Calculations on Y₅HfN₆ (C2/m, No. 12) (at 5 gigapascals) with HSE06 yield a calculated band gap of 0.00 eV.

With mBEEF, we obtain for Ga2TeSe2 (P1) (+2.4% biaxial strain in the (001) plane, other dimensions held) a calculated band gap of 1.57 eV.